With r²SCAN, we obtain for an O atom (bonded to 2 Ga and 1 Zn; 2.62 Å from the defect) at interstitial H (charge -1; as H on metal; nearest metals Ga at 1.6 Å, Ga at 2.5 Å, Zn at 2.6 Å, Ga at 2.9 Å and Ga at 3.1 Å) in non-crystalline Ga-Zn oxide of metal composition Ga:Zn = 2:1 (remark: not checked against measurements; a learned potential made the glass; usually not the lowest form at this charge; without the cell's charged background, about 0.2 eV higher per unit of positive charge; with the core hole its sign may differ) an initial-state ΔBE(O 1s) vs. the O mean in the defect-free film of 0.17 eV and an O 1s BE shift (initial state only, same atom, defective minus pristine) of -0.18 eV.

With r²SCAN, we obtain for an O atom (bonded to 2 In and 1 Zn; to 2 In, 1 Ga and 1 Zn without the defect; 3.51 Å from the defect) at interstitial H (charge +1; as a hydroxyl; nearest metals Ga at 2.5 Å, In at 2.6 Å, In at 2.7 Å, In at 2.8 Å and In at 2.8 Å) in amorphous 3:2:1 indium-gallium-zinc oxide (remark: not checked against measurements; a learned potential made the glass; without the cell's charged background, about 0.2 eV higher per unit of positive charge; with the core hole its sign may differ) an initial-state ΔBE(O 1s) vs. the O mean in the defect-free film of -0.66 eV and an O 1s BE shift (initial state only, same atom, defective minus pristine) of -0.42 eV.

With r²SCAN, we obtain for an O atom (bonded to 1 In, 1 Ga and 1 Zn; 3.39 Å from the defect) at an O vacancy (charge 0; the missing O was bonded to 2 Ga and 1 Zn; nearest metals Ga at 1.5 Å, Zn at 1.8 Å, In at 2.5 Å, Ga at 3.0 Å and Zn at 3.2 Å) in amorphous 2:3:1 indium-gallium-zinc oxide (remark: not checked against measurements; a learned potential made the glass; with the core hole its sign may differ) an initial-state ΔBE(O 1s) vs. the O mean in the defect-free film of -0.22 eV and an O 1s BE shift (initial state only, same atom, defective minus pristine) of -0.11 eV.

Calculations on an O atom (bonded to 1 In and 3 Zn; 2.81 Å from the defect) at an O vacancy holding two H (charge +2; as one H on metal and a hydroxyl; the missing O was bonded to 1 In and 2 Zn; nearest metals Zn at 1.7 Å, In at 2.1 Å, Zn at 2.5 Å, In at 3.4 Å and In at 3.5 Å) in non-crystalline In-Zn oxide of metal composition In:Zn = 2:1 with r²SCAN (remark: not checked against measurements; a learned potential made the glass; without the cell's charged background, about 0.2 eV higher per unit of positive charge; with the core hole its sign may differ) yield an initial-state ΔBE(O 1s) vs. the O mean in the defect-free film of 0.02 eV and an O 1s BE shift (initial state only, same atom, defective minus pristine) of 0.32 eV.

With r²SCAN, we obtain for an O atom (bonded to 1 In and 2 Ga; 3.27 Å from the defect) at an O vacancy with one H 2.1 Å away (charge -1; as H on metal; the missing O was bonded to 3 Ga; the metals nearest to the vacant site are Ga at 1.7 Å, In at 1.7 Å, Ga at 2.7 Å, Ga at 3.3 Å and Ga at 3.4 Å) in amorphous In-Ga oxide (In:Ga = 1:1) (remark: not checked against measurements; a learned potential made the glass; metals trap two of the electrons, and in HSE06 such forms are almost never as stable as charge +1; includes a lasting rearrangement of the glass; without the cell's charged background, about 0.2 eV higher per unit of positive charge; with the core hole its sign may differ) an initial-state ΔBE(O 1s) vs. the O mean in the defect-free film of 0.24 eV and an O 1s BE shift (initial state only, same atom, defective minus pristine) of -0.20 eV.

With r²SCAN, we obtain for an O atom (bonded to 3 In and 1 Ga; 2.91 Å from the defect) (the lower in shift of 2 such) at an O vacancy holding one H (charge +1; as H on metal; the missing O was bonded to 4 In; nearest metals In at 2.2 Å, In at 2.4 Å, In at 2.6 Å, In at 2.7 Å and Ga at 2.9 Å) in non-crystalline In-Ga oxide of metal composition In:Ga = 3:1 (remark: not checked against measurements; a learned potential made the glass; without the cell's charged background, about 0.2 eV higher per unit of positive charge; with the core hole its sign may differ) an initial-state ΔBE(O 1s) vs. the O mean in the defect-free film of 0.28 eV and an O 1s BE shift (initial state only, same atom, defective minus pristine) of 0.17 eV.

Calculations on an O atom (bonded to 4 In; 2.27 Å from the defect) at an O vacancy (charge +2; the missing O was bonded to 3 In; nearest metals In at 2.1 Å, In at 2.3 Å, In at 2.4 Å, In at 3.0 Å and In at 3.2 Å) in amorphous 5:1:6 indium-gallium-zinc oxide with r²SCAN (remark: not checked against measurements; a learned potential made the glass; without the cell's charged background, about 0.2 eV higher per unit of positive charge; with the core hole its sign may differ) yield an initial-state ΔBE(O 1s) vs. the O mean in the defect-free film of 0.56 eV and an O 1s BE shift (initial state only, same atom, defective minus pristine) of 0.69 eV.

With r²SCAN, we obtain for an O atom (bonded to 1 Ga and 3 Zn; 3.57 Å from the defect) at an O vacancy holding one H (charge -1; as H on metal; the missing O was bonded to 2 Ga and 1 Zn; nearest metals Ga at 1.6 Å, Zn at 2.0 Å, Ga at 2.9 Å, Zn at 3.0 Å and Zn at 3.3 Å) in non-crystalline Ga-Zn oxide of metal composition Ga:Zn = 1:5 (remark: not checked against measurements; a learned potential made the glass; metals trap two of the electrons, and in HSE06 such forms are almost never as stable as charge +1; without the cell's charged background, about 0.2 eV higher per unit of positive charge; with the core hole its sign may differ) an initial-state ΔBE(O 1s) vs. the O mean in the defect-free film of 0.20 eV and an O 1s BE shift (initial state only, same atom, defective minus pristine) of 0.11 eV.

Calculations on an O atom (bonded to 1 Ga and 2 Zn; 3.84 Å from the defect) at interstitial H (charge -1; as H on metal; nearest metals Ga at 1.6 Å, Zn at 2.9 Å, Zn at 3.1 Å, Ga at 3.2 Å and Zn at 3.4 Å) in non-crystalline Ga-Zn oxide of metal composition Ga:Zn = 1:2 with r²SCAN (remark: not checked against measurements; a learned potential made the glass; usually not the lowest form at this charge; without the cell's charged background, about 0.2 eV higher per unit of positive charge; with the core hole its sign may differ) yield an initial-state ΔBE(O 1s) vs. the O mean in the defect-free film of -0.56 eV and an O 1s BE shift (initial state only, same atom, defective minus pristine) of -0.07 eV.

Calculations on an O atom (bonded to 3 Ga; 2.55 Å from the defect) at an O vacancy holding two H (charge 0; as two H on metals; the missing O was bonded to 3 Ga; nearest metals Ga at 1.7 Å, Ga at 1.9 Å, Ga at 2.3 Å, Ga at 3.3 Å and Ga at 3.4 Å) in non-crystalline Ga-Zn oxide of metal composition Ga:Zn = 5:1 with r²SCAN (remark: not checked against measurements; a learned potential made the glass; with the core hole its sign may differ) yield an initial-state ΔBE(O 1s) vs. the O mean in the defect-free film of -0.01 eV and an O 1s BE shift (initial state only, same atom, defective minus pristine) of -0.03 eV.

With r²SCAN, we obtain for an O atom (neighbours Zn at 1.88 Å (which has 3 O), In at 2.18 Å (5 O), In at 2.29 Å (6 O), In at 2.36 Å (6 O); 2.85 Å from the defect) at an O vacancy (charge +2; the missing O was bonded to 2 In and 1 Zn; nearest metals In at 2.4 Å, Zn at 2.5 Å, In at 2.6 Å, In at 3.3 Å and In at 3.6 Å) in amorphous 10:1:1 indium-gallium-zinc oxide (remark: not checked against measurements; a learned potential made the glass; the structure isn't a minimum in HSE06; includes a lasting rearrangement of the glass; without the cell's charged background, about 0.2 eV higher per unit of positive charge; with the core hole its sign may differ) an initial-state ΔBE(O 1s) vs. the O mean in the defect-free film of 0.41 eV and an O 1s BE shift (initial state only, same atom, defective minus pristine) of 0.66 eV.

Calculations on an O atom (bonded to 1 In and 2 Ga; 2.97 Å from the defect) at an O vacancy holding one H (charge -1; as H on metal; the missing O was bonded to 1 In and 2 Ga; nearest metals In at 1.9 Å, Ga at 2.0 Å, Ga at 2.8 Å, Ga at 3.5 Å and Ga at 3.6 Å) in non-crystalline In-Ga oxide of metal composition In:Ga = 1:5 with r²SCAN (remark: not checked against measurements; a learned potential made the glass; it may ionize in a larger cell; metals trap two of the electrons, and in HSE06 such forms are almost never as stable as charge +1; without the cell's charged background, about 0.2 eV higher per unit of positive charge; with the core hole its sign may differ) yield an initial-state ΔBE(O 1s) vs. the O mean in the defect-free film of -0.20 eV and an O 1s BE shift (initial state only, same atom, defective minus pristine) of -0.34 eV.

Calculations on an O atom (bonded to 2 Ga and 1 Zn; 2.91 Å from the defect) at interstitial H (charge -1; as H on metal; nearest metals Ga at 1.6 Å, Zn at 2.2 Å, Zn at 2.6 Å, Ga at 3.1 Å and Ga at 3.2 Å) in amorphous In-Ga-Zn oxide (In:Ga:Zn = 1:2:1) with r²SCAN (remark: not checked against measurements; a learned potential made the glass; usually not the lowest form at this charge; includes a lasting rearrangement of the glass; without the cell's charged background, about 0.2 eV higher per unit of positive charge; with the core hole its sign may differ) yield an initial-state ΔBE(O 1s) vs. the O mean in the defect-free film of -0.42 eV and an O 1s BE shift (initial state only, same atom, defective minus pristine) of -0.05 eV.

Calculations on an O atom (bonded to 2 Ga and 2 Zn; to 2 Ga and 1 Zn without the defect; 2.80 Å from the defect) at an O vacancy (charge 0; the missing O was bonded to 2 Ga and 1 Zn; nearest metals Ga at 1.0 Å, Ga at 2.0 Å, Zn at 2.4 Å, Zn at 3.1 Å and Zn at 3.6 Å) in amorphous 1:3:6 indium-gallium-zinc oxide with r²SCAN (remark: not checked against measurements; a learned potential made the glass; with the core hole its sign may differ) yield an initial-state ΔBE(O 1s) vs. the O mean in the defect-free film of 0.42 eV and an O 1s BE shift (initial state only, same atom, defective minus pristine) of 0.54 eV.

Calculations on an O atom (bonded to 2 In and 1 Zn; 3.06 Å from the defect) at an O vacancy holding one H (charge -1; as H on metal; the missing O was bonded to 1 In and 2 Zn; nearest metals Zn at 1.2 Å, In at 1.8 Å, Zn at 2.0 Å, Zn at 3.2 Å and Zn at 3.3 Å) in amorphous 2:1:3 indium-gallium-zinc oxide with r²SCAN (remark: not checked against measurements; a learned potential made the glass; it may ionize in a larger cell; metals trap two of the electrons, and in HSE06 such forms are almost never as stable as charge +1; without the cell's charged background, about 0.2 eV higher per unit of positive charge; with the core hole its sign may differ) yield an initial-state ΔBE(O 1s) vs. the O mean in the defect-free film of -0.91 eV and an O 1s BE shift (initial state only, same atom, defective minus pristine) of -0.16 eV.

With r²SCAN, we obtain for an O atom (neighbours Ga at 1.85 Å (which has 4 O), In at 2.10 Å (5 O), In at 2.16 Å (5 O)) in non-crystalline In-Ga oxide of metal composition In:Ga = 1:2 (pristine structure from quench run 5) (remark: not checked against measurements; a learned potential made the glass) an initial-state ΔBE(O 1s) vs. the O mean in the defect-free film of 0.28 eV.